1. Al3GaSb2Bi2 in C2: PET-OMat-S+D3(BJ) (machine-learned potential) average volume per atom 30.6 Å^3/atom
2. GeS, sheet: PBEsol lattice constant a 3.748 Å, mean NN distance 2.372 Å, separation of the outermost nuclei along the surface normal 2.404 Å, average distance from S to its 3 nearest neighbors 2.470 Å
3. GaB$_{4}$P$_{5}$ in #8, Se on the P site (site 3 of 5), substituted fraction x = 1/15: MS2 theoretical largest energy gap near the Fermi level 0.758 eV, theoretical HOMO-LUMO gap 0.000 eV
4. wurtzite AlP(11$\bar{2}$0) surface in #186, 5.8 Å thick layer: PBEsol+D3(BJ) (remark: doubtful: it includes the strain energy of another functional's geometry) surface energy per unit area 1.28 J/m²